DFT results

When CsBaTa3Ru8In2Sn5 (space group #47) is calculated with r2SCAN+rVV10, the K0 is 132 GPa.